Simulation summary

single Ta atom adsorbed at a close-packed step of Ni(100) | transition-state theory on r²SCAN+rVV10 with RPBE's prefactor (remark: this method missed its lab check on barriers; the adatom is metastable, as it's lower once it enters or rearranges the surface; the prefactor is assumed, and may be tenfold off) | kex,down per path (T = 25 °C): 1100 s⁻¹ | kex,down per path (T = 100 °C): 80000 s⁻¹ | kex,down per path (T = 250 °C): 1.1e+07 s⁻¹ | kex,down per path (T = 400 °C): 1.7e+08 s⁻¹
near-interfacial V_O defect with one F atom added, a-Al2O3 on a-SiO2, at a depth of 1.7 Å in amorphous SiO2 from interface 1 | HSE06 (remark: one site in one model; not checked against measurements) | fluorine binding energy (positive when bound, relative to the free atom) for a charge-conserving reaction at q = +1: 6.76 eV | fluorine binding energy (positive when bound, relative to the free atom) for a charge-conserving reaction at q = 0: 3.12 eV | binding energy of F relative to a free F atom (positive if bound), Fermi level at the VBM of amorphous Al2O3: 3.67 eV | binding energy with respect to atomic F (positive = exothermic binding) at EF = EV + Eg/2 of amorphous Al2O3: 6.38 eV
a-SiO2-coated a-InGaZnO4 (model structure 2), Si atom (bonded to 4 O at 1.58 to 1.78 Å; 2.8 Å from the defect's centre; 5.4 Å into the amorphous SiO2 from the interface) at an O vacancy (charge +2; 5.7 Å into the amorphous SiO2 from the interface) in a stack | r²SCAN ΔSCF on HSE06 geometries (remark: atoms' shifts narrowly missed their lab check; one small model of the interface; atoms move off their sites; the frozen core made Si's shifts 12% too large in test molecules) | Si 2p binding energy shift with respect to the same atom without the defect: 2.18 eV
monoclinic zirconium oxide, complex of the O vacancy and substitutional Ti on the Zr site, charge 0, spin 1, on the O site with 3 Zr at a mean 2.09 Å, about C1 symmetry, nucleus: Zr with 6 O at 2.04 to 2.16 Å, 4.14 Å from the atom with the most spin | PBEsol on HSE06 geometries (remark: hardly checked against measurements for such a metal; the isotropic part lacks core polarization) | ⁹¹Zr dipolar hyperfine term T (A∥ = a_iso + 2T): -3.64 MHz
bare α-Al2O3(0001) slab, band of the Al-O stretch of O bonded to three Al and Hf (mixed with the motion of the slab's own bonds; antisymmetric Al-O stretch of O bonded to two Al and Hf; one mode per cell) at the reacting site before the step HfCl3* → HfCl2* + Cl* (earlier: HfCl4 dissociates at its bond to Cl), cell covering 1.4 square nanometres | rev-vdW-DF2 (remark: other bonds also changed, which the equation doesn't show) | ⟨d⟩ of the stretching bonds: 1.855 Å
clean Mo(100) + 1.3 F/nm², recoil ejection of MoF from the surface, collective kick of the MoF unit (shared ligands in) along the surface normal, outward, 9 Mo–Mo and 1 F–Mo bonds to the surface, Mo at −1.69 Å relative to the highest atom, 0.79 nm² cell, 0 K, one 7.926 eV trajectory | r²SCAN molecular dynamics | potential energy change at 167.04 fs: 6.48 eV | potential energy change at 219.34 fs: 6.85 eV
hydroxylated wurtzite ZnO(0001), with 5.6 bridging OH per nm², O atom (bonded to C, and to Zn of the surface; O-C 1.17 Å, O-surface Zn 2.27 Å) of intact adsorbed Mo(CO)6, coverage 0.92 per nm² | r²SCAN on r²SCAN+rVV10 geometries (remark: the slab has an unscreened polarization field; a bond of the surface opens) | Bader effective charge of oxygen in the ground state: -1.24 e | atoms-in-molecules (AIM) charge on O with the core vacancy present and its charge counted: -0.77 e | Bader electrons gained by the adsorbate upon core-hole creation (overestimates the charge transfer): 0.16
InGaZnO4, recoiling O atom, layered, Ga/Zn-ordered structure, axes b < a < c, bonded to 3 In and 1 Zn, 182-atom cell at 0 K, kicked about 3° off [001], 60° from pointing at a bonded neighbour, on a line that passes 1.7 Å from the Zn atom 4.1 Å ahead, one trajectory after a recoil of 14.3 eV | HSE06 on r²SCAN geometries (remark: not checked against measurements) | total formation energy of the relaxed residual defects: 6.02 eV